Crystal & Symmetry & Case & Functional & Remark & Result \\
\hline
monoclinic Mg₂MnCl₆ & C2/m & isolated sheet, 1 layer & rVV10 & - & hole mass (harmonic mean over directions) 1.802 m_e; largest spin moment on one atom 4.484 μB \\
MgIrGe & P4/nmm & (100) surface, 12.2 Å film & DFT-HSE06 & - & calculated band gap 0.00 eV \\
Mo2CrIr5 & Amm2 & neutral Mo vacancy (next to 2 Cr, 8 Ir and 2 Mo), 32-atom cell, from the pure elements & DFT-HSE06 & doubtful: it includes the strain energy of another functional's geometry & defect formation energy 3.55 eV \\
hexagonal Ta₄InC₂As & P6̄m2 & neutral In vacancy, 32-atom cell, from the pure elements & DFT-r2SCAN & - & defect formation energy 2.09 eV \\